Calculated properties

C10H12N2 (P2_1/c), at 2 GPa by GW (G0W0 from r2SCAN) → calculated band gap Eg 6.1 eV
ordered MgS0.25Se0.75 (Amm2) by PET-OMat-S (machine-learned potential) → average volume per atom 26 Å³/atom